First-principles data

beta-Si₃N₄ (0001) surface, 6.0 NH₂/nm² + 6.0 NH/nm², reaction N-H* + SiPh(OMe)3 → N-SiPh(OMe)2* + MeOH (first ligand exchange), cell cross-section 1.50 nm² parallel to the surface by r²SCAN+rVV10 -> TS distance between the H and O atoms that become bonded 1.31 Å, TS distance between the Si and N atoms that become bonded 1.81 Å, d(N–H) at the TS (bond cleaved) 1.19 Å, d(Si–O) at the TS (bond cleaved) 2.22 Å, lower bound on the TS imaginary frequency 777 1/cm